{"compound": "Si(111) with one H bonded to every outermost Si atom", "system": "etch step (*Si)SiF3 → *SiF + SiF2(g) (SiF2 leaving; once the site has reacted with 2 HF), 1.15 nm² slab cell", "method": "transition-state theory on r²SCAN+rVV10", "remark": "this method missed its lab check on barriers", "log10 of the rate constant of crossing the barrier in s⁻¹ (25 °C)": -27.2, "log10 of the rate constant of crossing the barrier in s⁻¹ (250 °C)": -9.7, "log10 of the rate constant of crossing the barrier in s⁻¹ (600 °C)": -0.3}